| formula | space group | case | theory | remark | result |
|---|---|---|---|---|---|
| HfSnS₂Se₂ | - | sheet | HSE03 | - | calculated bandgap energy 0.48 eV |
| orthorhombic CeAu₄Si₂ | Cmmm, orthorhombic | - | DFT (PBE) | - | longest Si–neighbour distance in the first coordination sphere 2.524 Å |
| orthorhombic ZrV | Cmmm, orthorhombic | - | DFT-LDA | doubtful | volume 16.7 A^3/atom |
| trigonal Ga₅AlN₅P | P3m1, trigonal | - | r2SCAN+D3(BJ) | - | D(E) averaged from about 0.4 eV below to about 0.4 eV above EF 0.038 states/eV per atom |
| tetragonal MgZn₄O₅ | I-4m2, tetragonal | -2.25% uniaxial strain along [001], other dimensions held | DFT (PBEsol) | - | ΔE vs. the undeformed cell 3.897 meV/atom; longitudinal stress in uniaxial tension (+) or compression (−) -3.654 GPa |
| tetragonal SrCaTi₂O₆ | P4/mmm, tetragonal | at 8 GPa | HSE06 hybrid DFT | - | calculated bandgap energy 3.46 eV |
| orthorhombic Cd₄ZnTe₅ | Imm2, orthorhombic | - | bond-order (force field) | - | volume 32.6 A^3/atom |
| MgZnH2F2 | Cmmm | - | PET-MAD-S 1.6+D3(BJ) (machine-learned potential) | - | heat of formation -1.67 eV atom⁻¹ |